Task: estimate the r2SCAN meta-GGA result for triclinic UNpGa (P$\bar{1}$).
Answer: bandgap calculated with spin–orbit coupling (SOC) 0.00 eV

Q: What does r2SCAN meta-GGA give for tetragonal Y$_{2}$MgZn$_{3}$Ga$_{4}$ (P$\bar{4}$m2)?
A: The bulk modulus K is 80 GPa.

Task: estimate the r2SCAN meta-GGA result for hexagonal Sc$_{2}$GeTe (P6$_{3}$/mmc).
Answer: mean Bader charge on scandium atoms 1.60 e, mean Bader charge on germanium atoms -1.91 e and mean Bader charge on tellurium atoms -1.29 e

Task: estimate the HSE06 hybrid DFT result for monoclinic Na$_{3}$AlS$_{3}$ (P2$_{1}$/c).
Answer: calculated band gap E$_{g}$ 4.07 eV

Q: What does r2SCAN+rVV10 give for orthorhombic RbBeCl$_{3}$ (Cmc2$_{1}$)?
A: The m*$_{h}$,∥c is 1.4 m0, the effective hole mass parallel to a is 1.9 m0 and the b-axis hole effective mass is 6.1 m0.

Task: estimate the HSE06 hybrid DFT result for orthorhombic Cs$_{3}$Br$_{2}$F (Cmcm).
Answer: calculated lowest direct bandgap 5.06 eV and bandgap calculated with spin–orbit coupling (SOC) 4.99 eV

Task: estimate the r2SCAN+rVV10 result for orthorhombic Fr$_{5}$HCl$_{4}$ (Immm).
Answer: E above hull 45 meV/atom, ρ$_{calc}$ 4.95 g cm⁻³ and formation energy per atom including spin-orbit coupling -1.815 eV/atom

Q: What does r2SCAN meta-GGA give for ZrTiIr2Bi2 (Pm)?
A: The m$_{h}$ at 2° to [100] is 0.68 m0, the hole mass 2° off the ab-plane normal is 0.75 m0 and the b-axis hole effective mass is 0.78 m0.